{"formula": "Sb4As2SeS2", "sg": "P1, No. 1", "case": "P1 site ordering", "xc": "r2SCAN", "remark": "doubtful: it includes the strain energy of another functional's geometry", "E − E(C2/m ordering) [meV per atom]": -4.229}
{"formula": "Mg2Al2FeS6", "sg": "C2/m, No. 12", "xc": "HSE06", "remark": "doubtful: it includes the strain energy of another functional's geometry", "E_f [eV/atom]": -1.22}
{"formula": "C49 ZrSi2", "case": "under uniaxial strain of +2.25% in the [100] direction, other dimensions fixed", "xc": "PBEsol", "remark": "doubtful: the k-mesh, or the interpolation on it, may be too coarse", "average DOS within approximately ±0.2 eV of the Fermi level [states/eV per atom]": 0.257}
{"formula": "Ga2Si2O7", "sg": "C2/m", "xc": "r2SCAN", "shear sound speed (polycrystalline) [km s⁻¹]": 3.044, "Debye temperature from elastic constants [K]": 469.7}